Computed values

Calculations on the (100) surface plane of Ba<sub>4</sub>Pu<sub>2</sub>HfO<sub>10</sub> in P2<sub>1</sub>/c, no. 14 (slab: large) with the study of adsorption in HSE06 (starting from r2SCAN+rVV10's structures) yield a CO adsorption energy (HSE06) of -0.73 eV.

With r2SCAN meta-GGA, we obtain for Ti<sub>3</sub>Cd<sub>2</sub>B<sub>4</sub> in P-3m1, no. 164 an incompressibility of 146 GPa.

Calculations on ScTiPd<sub>2</sub> in Fm-3m, no. 225 with r2SCAN meta-GGA yield a calculated band gap E<sub>g</sub> of 0.0 eV.

Calculations on Ta4Si2Te5S3 in P1 with r2SCAN+rVV10 yield a net spin moment of 0.0 μ_B/atom.

With r2SCAN meta-GGA, we obtain for claudetite II (As<sub>2</sub>O<sub>3</sub>) (treated as non-magnetic) a mass per unit volume of 4.03 g/cm3 and an E<sub>coh</sub> of 4.12 eV per atom. Experiment gives As2O3 (monoclinic (claudetite II), P21/c) a density of 4020 kg/m³, or 4.02 g/cm³. Experiment gives As2O3 (claudetite, P21/c) a cohesive energy of 4.1007 eV per atom (0 K).

Calculations on the (001) surface plane of Fe<sub>2</sub>NiPt<sub>2</sub>Al in P2/m, no. 10 with r2SCAN meta-GGA yield a workfunction of 4.8 eV.

Calculations on monoclinic LiGdAg2Ir2(SO4)6(010) in Cc, No. 9 with r2SCAN meta-GGA yield an E<sub>surf</sub> of 0.7 J m⁻².

Calculations on the (11-20) surface plane of CaAlSbTe in P6<sub>3</sub>mc, no. 186 with r2SCAN+rVV10 yield an E<sub>surf</sub> of 0.6 J m⁻².

Calculations on Co<sub>2</sub>RuAl<sub>3</sub> in P-3m1, no. 164 with r2SCAN meta-GGA yield a mass per unit volume of 6.93 g/cm3, an E<sub>hull</sub> (compound itself excluded from the hull) of -2 meV per atom, an E<sub>coh</sub> of 5.03 eV per atom and a Fermi-level density of states of 0.25 per eV per atom.

With r2SCAN+rVV10, we obtain for Pt<sub>3</sub>Bi<sub>4</sub>Te<sub>2</sub> in P31m, no. 157 a ΔH<sub>f</sub> of -0.3 eV per atom.

Calculations on Bi<sub>2</sub>Se<sub>2</sub>S in Pnma, no. 62 with r2SCAN+rVV10 yield a ΔH<sub>f</sub> of -0.4 eV per atom.

With r2SCAN meta-GGA, we obtain for Cr<sub>2</sub>VMo<sub>2</sub>O<sub>12</sub> in Pbcn, no. 60 a cell volume per atom of 15 Å3/atom.

With HSE06 hybrid DFT, we obtain for Hg<sub>6</sub>Ga<sub>2</sub>Se<sub>9</sub> in P-4n2, no. 118 a ΔH<sub>f</sub> of -0.4 eV per atom.

With r2SCAN+rVV10, we obtain for the (3-2-12) surface plane of FeZr<sub>6</sub>Br<sub>12</sub> in R-3, no. 148 an E<sub>surf</sub> of 0.2 J m⁻².

With r2SCAN meta-GGA, we obtain for Zr<sub>3</sub>TaPb<sub>2</sub>C<sub>3</sub> in P3m1, no. 156 a mass per unit volume of 9.67 g/cm3, an E<sub>coh</sub> of 6.63 eV per atom and a Fermi-level density of states of 0.537 per eV per atom.

With r2SCAN meta-GGA, we obtain for the (101) surface plane of Y<sub>2</sub>FeIr<sub>5</sub>B<sub>2</sub> in P4/mbm, no. 127 an E<sub>surf</sub> of 2.1 J m⁻².

Calculations on Al<sub>3</sub>NbO<sub>4</sub>(PO<sub>4</sub>)<sub>2</sub> in P2/c, no. 13 with r2SCAN meta-GGA yield a cell volume per atom of 14 Å3/atom.

Calculations on Al6GeTcSi16O42(O2)3 in P1 with r2SCAN+rVV10 yield a ΔH<sub>f</sub> of -2.8 eV per atom.

With HSE06 hybrid DFT, we obtain for BiScSe3 in Pnma a calculated band gap E<sub>g</sub> of 1.7 eV.

Calculations on Rb<sub>3</sub>NdSb<sub>2</sub>O<sub>6</sub> in P-3m1, no. 164 with r2SCAN meta-GGA yield a cell volume per atom of 21 Å3/atom.

With HSE06 hybrid DFT, we obtain for LiAlSnF<sub>8</sub> in P-1, no. 2 a calculated minimum direct band gap of 7.16 eV.

Calculations on the (10-10) surface plane of wadeite-type Tl<sub>2</sub>TiSi<sub>3</sub>O<sub>9</sub> with r2SCAN+rVV10 yield a valence band maximum below the vacuum level of 6.3 eV.

With r2SCAN meta-GGA, we obtain for the (201) surface plane of TiMo<sub>2</sub>B<sub>2</sub> in P4/mbm, no. 127 an E<sub>surf</sub> of 3.0 J m⁻².

Calculations on CsBa<sub>5</sub>Ti<sub>17</sub>NbSb<sub>24</sub> in Fmm2, no. 42 with r2SCAN+rVV10 yield a ΔH<sub>f</sub> of -0.7 eV per atom.